{"formula": "niobium tetratelluride (NbTe4)", "sg": "P4/mcc", "case": "(110) slab, 14.0 Å slab", "xc": "PET-OMat-S (machine-learned potential)", "γ_surf [J m-2]": 0.09}
{"formula": "MgZn4Te5", "sg": "R3m", "case": "(11-20) surface, 6.5 Å film", "xc": "PET-OMat-S (machine-learned potential)", "γ_surf [J m-2]": 0.26}
{"formula": "Au3In", "sg": "Pmmn", "case": "(100) slab, 9.4 Å slab", "xc": "PBEsol", "γ_surf [J m-2]": 0.85}
{"formula": "AuSbTe2", "sg": "R3m", "case": "(11-20) surface, 6.2 Å film", "xc": "PBE", "γ_surf [J m-2]": 0.27}
{"formula": "L10 NiPt", "sg": "P4/mmm", "case": "(110) surface, 9.5 Å film", "xc": "vdW-DF-cx", "γ_surf [J m-2]": 2.79}
{"formula": "W2Mo3", "sg": "C2/m", "case": "(100) slab, 10.5 Å slab", "xc": "r²SCAN", "remark": "doubtful: it includes the strain energy of another functional's geometry", "γ_surf [J m-2]": 3.54}
{"formula": "InGaN2", "sg": "Pmc2_1", "case": "(010) slab, 5.8 Å slab", "xc": "PW91", "remark": "doubtful: it includes the strain energy of another functional's geometry", "γ_surf [J m-2]": 1.39}
{"formula": "WC-type niobium(III) nitride", "case": "(11-20) slab, 7.3 Å slab", "xc": "PET-OMAD-S (machine-learned potential)", "γ_surf [J m-2]": 2.83}